Simulation summary

We ran DFT-r2SCAN on a neutral germanium-on-palladium antisite defect (Ge(Pd)) (site 5 of 5) in PtPd5GeSi2 (P1, #1) (27-site supercell, all Δμ = 0 relative to the elemental phases) and found that its E_form is 2.33 eV.